Computed values

alpha-AlBaF5 by r2SCAN meta-GGA -> E_f -4.07 eV per atom
Pb2Ti3O8 (C2/m) by r2SCAN meta-GGA -> E_f -2.71 eV per atom
ZrOS (P213) by r2SCAN meta-GGA -> E_f -2.80 eV per atom
ordered In0.75Al0.25P (P-43m) by r2SCAN meta-GGA -> E_f -0.46 eV per atom
BaMo4P6O24 (P1) by r²SCAN+U -> E_f -2.44 eV per atom
ZrAgKTe3 (P21/m) by r2SCAN meta-GGA -> E_f -0.96 eV per atom
C6ON4 (P21/c) by HSE06+D3 -> E_f 0.59 eV per atom
VMnS3 (P-1) by r2SCAN meta-GGA -> E_f -1.05 eV per atom
CdMg2Se2S (Cmc21) by HSE06 hybrid DFT -> E_f -1.23 eV per atom
GaNi6Tc (P4/mmm) by r2SCAN meta-GGA -> E_f -0.10 eV per atom
Co2BiO6 (P42/mnm) by r2SCAN meta-GGA -> E_f -0.99 eV per atom
Pd12Mn3Ta (I4/mmm) by r2SCAN meta-GGA -> E_f -0.38 eV per atom
La2PSe (R-3m) by r2SCAN meta-GGA -> E_f -2.12 eV per atom
Al8Mo3 (C2/m) by r2SCAN meta-GGA -> E_f -0.37 eV per atom
pyrite-type Ir3Te8 (R-3) by r2SCAN meta-GGA -> E_f -0.29 eV per atom
RhY2Si2 (C2/m) by r2SCAN meta-GGA -> E_f -1.03 eV per atom
beta-Ge3N4 (P63/m) by r2SCAN meta-GGA -> E_f -0.16 eV per atom [lab value: Ge3N4 (phase not stated): formation enthalpy -15.1 kcal/mol, or -0.0935 eV/atom (298 K)]
MnLi2F6 (P42/mnm) by r²SCAN+U -> E_f -2.90 eV per atom
Al4Ga4Mn4Sc (I4/mmm) by r2SCAN meta-GGA -> E_f -0.31 eV per atom
Ga5Sc3O12 (Ia-3d) by HSE06+D3 -> E_f -2.65 eV per atom
InHfCu2 (Fm-3m) by r2SCAN meta-GGA -> E_f -0.21 eV per atom
ZnPtLa2 (Pmmn), ISPIN = 1 by r2SCAN meta-GGA -> E_f -0.77 eV per atom
BaZnAsF (P4/nmm) by r²SCAN+rVV10 -> E_f -2.14 eV per atom
GaGeO2 (R3m) by r2SCAN meta-GGA -> E_f -1.46 eV per atom